| Compound | Space group | Case | Functional | Energy relative to the unstrained cell [meV/atom] | Mean in-plane stress, positive in tension [GPa] |
|---|---|---|---|---|---|
| Cu3CoNi2P3 | Amm2 | (010)-plane biaxial strain: -1.5%, cell clamped out of plane | PET-MAD-S 1.6 (machine-learned potential) | 5.796 | -5.635 |